Compound; System; Theory; Remark; Result
amorphous InGaZnO4 of low density (5.53 g/cm³); Ga atom (bonded to 4 O at 1.83 Å), defect-free, quenched sample 8; r2SCAN with semicore states; "such values missed their lab check; a learned potential made the glass"; NQCC C_Q for Ga-71 -13.4 MHz
a-InGaZnO (In:Ga:Zn = 3:1:2); "Ga atom (bonded to 4 O; 3.09 Å from the defect) at interstitial H (charge -1; as a hydroxyl; nearest metals In at 2.6 Å, In at 2.6 Å, Ga at 2.7 Å, Zn at 2.8 Å and In at 3.1 Å)"; LAK on r2SCAN geometries; "such values missed their lab check; a learned potential made the glass; it may ionize in a larger cell; metals trap two of the electrons, and in HSE06 such forms are almost never as stable as charge +1"; NQCC C_Q for Ga-71 -17.1 MHz
a-InGaZnO (In:Ga:Zn = 1:4:1); Ga atom (bonded to 4 O at 1.83 to 1.88 Å), defect-free quenched configuration #1; r²SCAN; "such values missed their lab check; a learned potential made the glass"; "NQCC C_Q for Ga-71 13.7 MHz; quadrupole asymmetry parameter η 0.51"
amorphous In-Ga oxide (In:Ga = 3:1); "Ga atom (bonded to 4 O; 2.76 Å from the defect) at interstitial H (charge -1; as a hydroxyl; nearest metals In at 2.6 Å, Ga at 2.8 Å, Ga at 2.8 Å, In at 2.9 Å and Ga at 3.0 Å)"; LAK on r2SCAN geometries; "such values missed their lab check; a learned potential made the glass; it may ionize in a larger cell; metals trap two of the electrons, and in HSE06 such forms are almost never as stable as charge +1"; NQCC C_Q for Ga-71 18.4 MHz
amorphous indium gallium oxide with an atomic In:Ga ratio of 2:1; "Ga atom (with a share of the trapped electrons; neighbours O at 1.90, 1.91 and 1.99 Å; nearest metal In at 2.60 Å; 4.14 Å from the defect) at interstitial H (charge -1; as a hydroxyl; nearest metals In at 2.4 Å, In at 2.5 Å, In at 2.6 Å, Ga at 2.8 Å and In at 3.1 Å)"; LAK on r2SCAN geometries; "such values missed their lab check; a learned potential made the glass; the structure isn't a minimum in HSE06; it may ionize in a larger cell; metals trap two of the electrons, and in HSE06 such forms are almost never as stable as charge +1"; "NQCC C_Q for Ga-71 22.3 MHz; quadrupole asymmetry parameter η 0.77"
amorphous form of Ga2O3; "Ga atom (bonded to 4 O; 2.90 Å from the defect) at an O vacancy holding two H (charge +2; as one H on metal and a hydroxyl; the missing O was bonded to 3 Ga; nearest metals Ga at 1.8 Å, Ga at 1.9 Å, Ga at 2.2 Å, Ga at 2.8 Å and Ga at 2.9 Å)"; LAK on r2SCAN geometries; "such values missed their lab check; a learned potential made the glass"; NQCC C_Q for Ga-71 26.8 MHz
a-InGaZnO (In:Ga:Zn = 2:1:2); "Ga atom (bonded to 5 O; 3.86 Å from the defect) at interstitial H (charge -1; as a hydroxyl; nearest metals Zn at 2.3 Å, In at 2.5 Å, Zn at 2.5 Å, In at 2.6 Å and Ga at 2.7 Å)"; HSE06 on r2SCAN geometries; "such values missed their lab check; a learned potential made the glass; it may ionize in a larger cell; metals trap two of the electrons, and in HSE06 such forms are almost never as stable as charge +1; includes a lasting rearrangement of the glass"; NQCC C_Q for Ga-71 -21.0 MHz
a-InGaZnO (In:Ga:Zn = 2:3:1); "Ga atom (bonded to 4 O; 3.73 Å from the defect) at interstitial H (charge -1; as a hydroxyl; nearest metals Ga at 2.4 Å, In at 2.6 Å, Ga at 2.6 Å, In at 3.0 Å and Zn at 3.1 Å)"; HSE06 on r2SCAN geometries; "such values missed their lab check; a learned potential made the glass; metals trap two of the electrons, and in HSE06 such forms are almost never as stable as charge +1"; NQCC C_Q for Ga-71 -15.6 MHz
a-InGaZnO (In:Ga:Zn = 1:3:2); "Ga atom (bonded to 4 O; 3.85 Å from the defect) at an O vacancy (charge 0; the missing O was bonded to 1 In and 2 Ga; nearest metals Ga at 1.5 Å, Ga at 1.6 Å, In at 2.7 Å, Zn at 3.3 Å and In at 3.5 Å)"; r²SCAN; "such values missed their lab check; a learned potential made the glass"; "NQCC C_Q for Ga-71 -16.2 MHz; quadrupole asymmetry parameter η 0.56"
amorphous gallium zinc oxide with an atomic Ga:Zn ratio of 1:1; "Ga atom (with a share of the trapped electrons; neighbours O at 1.86, 1.87 and 2.01 Å; nearest metal Ga at 2.38 Å; 4.33 Å from the defect) at an O vacancy holding one H (charge -1; as H on metal; the missing O was bonded to 3 Ga; nearest metals Ga at 1.8 Å, Ga at 1.9 Å, Ga at 2.3 Å, Zn at 3.1 Å and Zn at 3.2 Å)"; r²SCAN; "such values missed their lab check; a learned potential made the glass; metals trap two of the electrons, and in HSE06 such forms are almost never as stable as charge +1; the sign means little, as η is near 1"; "NQCC C_Q for Ga-71 29.4 MHz; quadrupole asymmetry parameter η 0.87"
a-InGaZnO (In:Ga:Zn = 2:1:1); Ga atom (bonded to 4 O at 1.80 to 1.93 Å) (the higher in coupling of 2 such), defect-free quenched configuration #5; LAK on r2SCAN geometries; "such values missed their lab check; a learned potential made the glass"; NQCC C_Q for Ga-71 22.7 MHz
amorphous In-Ga oxide (In:Ga = 1:1); "Ga atom (bonded to 6 O; 2.77 Å from the defect) at interstitial H (charge +1; as a hydroxyl; nearest metals Ga at 2.4 Å, In at 2.7 Å, Ga at 2.8 Å, In at 2.9 Å and In at 3.1 Å)"; r²SCAN; "such values missed their lab check; a learned potential made the glass; includes a lasting rearrangement of the glass"; "NQCC C_Q for Ga-71 -24.9 MHz; quadrupole asymmetry parameter η 0.61"
a-InGaZnO (In:Ga:Zn = 4:1:1); "Ga atom (bonded to 4 O; to 5 O without the defect; 2.87 Å from the defect) at an O vacancy holding one H (charge +1; as H on metal; the missing O was bonded to 2 In and 1 Ga; nearest metals In at 2.0 Å, In at 2.2 Å, Ga at 2.9 Å, In at 3.3 Å and In at 3.9 Å)"; r²SCAN; "such values missed their lab check; a learned potential made the glass; includes a lasting rearrangement of the glass"; "NQCC C_Q for Ga-71 -25.0 MHz; quadrupole asymmetry parameter η 0.86"
a-InGaZnO (In:Ga:Zn = 4:2:3); "Ga atom (bonded to 4 O; 3.33 Å from the defect) at interstitial H (charge +1; as a hydroxyl; nearest metals Zn at 2.5 Å, In at 2.6 Å, In at 2.9 Å, In at 3.1 Å and Ga at 3.2 Å)"; LAK on r2SCAN geometries; "such values missed their lab check; a learned potential made the glass"; NQCC C_Q for Ga-71 16.9 MHz
a-InGaZnO (In:Ga:Zn = 2:2:1); "Ga atom (bonded to 4 O; 2.17 Å from the defect) at interstitial H (charge +1; as a hydroxyl; nearest metals Ga at 2.2 Å, Ga at 2.5 Å, Ga at 2.7 Å, In at 2.8 Å and Ga at 3.3 Å)"; HSE06 on r2SCAN geometries; "such values missed their lab check; a learned potential made the glass"; NQCC C_Q for Ga-71 13.1 MHz
a-InGaZnO (In:Ga:Zn = 1:2:1); "Ga atom (bonded to 4 O; 2.92 Å from the defect) at an O vacancy holding two H (charge 0; as two H on metals; the missing O was bonded to 1 In, 2 Ga and 1 Zn; nearest metals Zn at 1.9 Å, Ga at 2.0 Å, In at 2.2 Å, Ga at 3.0 Å and Ga at 3.2 Å)"; r²SCAN; "such values missed their lab check; a learned potential made the glass; includes a lasting rearrangement of the glass"; "NQCC C_Q for Ga-71 14.4 MHz; quadrupole asymmetry parameter η 0.85"